Compound, Space group, Case, Theory, Remark, Result
monoclinic ZrO2, P21/c, "Nb on Zr's site next to a vacancy of O, charge 0, spin 1/2, on the O site with 4 Zr at a mean 2.21 Å, about C1 symmetry, nucleus: Zr with 7 O at 2.05 to 2.27 Å, 3.57 Å from the atom with the most spin", PBEsol on HSE06 geometries, not checked against measurements, CQ(⁹¹Zr) -22.1 MHz
HZO, Pc, "Sc-for-Hf substitution, polar orthorhombic phase, Hf and Zr in alternate (001) planes, charge 0, spin 1/2, about C1 symmetry, nucleus: Zr with 7 O at 2.02 to 2.27 Å, 2.27 Å from the atom with the most spin", r2SCAN on HSE06 geometries, "a lower, rearranged state exists", CQ(⁹¹Zr) -32.6 MHz; atomic spin population (Voronoi partitioning) -0.010 electrons